Computed values

KCuMnF6 [P42/mmc] by r2SCAN+U → bulk modulus B 64 GPa
tetragonal lithium manganese nitride (Li2MnN2) [P42/nmc, No. 137] by DFT-r2SCAN → bulk modulus B 97 GPa
tetragonal CrTeAt [I41md, No. 109] by r2SCAN+rVV10 → bulk modulus B 31 GPa
cubic Li-Mn-Ga compound LiMn2Ga [F-43m, No. 216] by DFT-r2SCAN → bulk modulus B 66 GPa
cubic Ti-Co-Ru-In compound Ti2Co3RuIn2 [Pn-3m, No. 224] by DFT-r2SCAN → bulk modulus B 160 GPa
monoclinic iron(III) oxide (Fe2O3) [C2/m, No. 12] by r2SCAN+U+rVV10 → bulk modulus B 104 GPa; vs observed: Fe2O3 (R-3c): bulk modulus = 227 GPa
monoclinic lithium aluminum vanadium oxide (LiAlV2O4) [P2/m, No. 10] by r2SCAN+U → bulk modulus B 176 GPa
FePtSi2 [P21/c] by DFT-r2SCAN → bulk modulus B 181 GPa
orthorhombic beryllium chromium nitride (Be3CrN4) [Pmn21, No. 31] by DFT-r2SCAN → bulk modulus B 204 GPa
trigonal titanium vanadium antimonide (TiVSb) [P-3m1, No. 164] by DFT-r2SCAN → bulk modulus B 104 GPa
orthorhombic yttrium iron gallium carbide (YFe2GaC) [Cmcm, No. 63] by DFT-r2SCAN → bulk modulus B 127 GPa
cubic lutetium nickel hydride (LuNi3H) [Pm-3m, No. 221] by DFT-r2SCAN → bulk modulus B 158 GPa
La2Th2Pu [R-3m] by r2SCAN+rVV10 → bulk modulus B 33 GPa
monoclinic Nb-Mn-Be-Al compound Nb8Mn12Be3Al [P2/m, No. 10] by DFT-r2SCAN → bulk modulus B 104 GPa
orthorhombic Y-Rh-Au-Hg compound Y2Rh3AuHg2 [Cmmm, No. 65] by r2SCAN+rVV10 → bulk modulus B 140 GPa
monoclinic gadolinium molybdenum oxide (GdMoO5) [P21/c, No. 14] by DFT-r2SCAN → bulk modulus B 72 GPa
orthorhombic LiSi3N4 [Pbcn, No. 60] by DFT-r2SCAN → bulk modulus B 161 GPa
tetragonal magnesium bismuth iodide (Mg2BiI) [I-42d, No. 122] by r2SCAN+rVV10 → bulk modulus B 25 GPa
rhombohedral indium vanadium oxide (InVO3) [R3c, No. 161] by r2SCAN+U → bulk modulus B 190 GPa
hexagonal barium aluminum vanadium oxide (BaAl8V4O17) [P63/mmc, No. 194] by r2SCAN+U → bulk modulus B 165 GPa
monoclinic Zr2Nb4Mn12Ga9C9 [C2/m, No. 12] by DFT-r2SCAN → bulk modulus B 135 GPa
triclinic SnPO3Cl3 [P-1, No. 2] by DFT-r2SCAN → bulk modulus B 17 GPa
orthorhombic Ta-Mn-Pd compound TaMn6Pd [Amm2, No. 38] by DFT-r2SCAN → bulk modulus B 105 GPa
hexagonal hafnium chromium arsenide (HfCrAs) [P-62m, No. 189] by DFT-r2SCAN → bulk modulus B 126 GPa
orthorhombic copper metasilicate (CuSiO3) [Pnma, No. 62] by r2SCAN+U → bulk modulus B 51 GPa
Cr3WO6 [R3] by r2SCAN+U → bulk modulus B 224 GPa
Y3ScO6 [Ia-3] by DFT-r2SCAN → bulk modulus B 153 GPa
rhombohedral Ti-Mo compound Ti5Mo2 [R-3m, No. 166] by DFT-r2SCAN → bulk modulus B 141 GPa
monoclinic Fe4SI6 [C2, No. 5] by r2SCAN+U+rVV10 → bulk modulus B 20 GPa
NaSrRuTcO6 [R3] by DFT-r2SCAN → bulk modulus B 181 GPa
Fe2MoO6 [P21/c] by r2SCAN+U → bulk modulus B 97 GPa
orthorhombic thulium iron carbide (Tm2FeC4) [Ibam, No. 72] by DFT-r2SCAN → bulk modulus B 163 GPa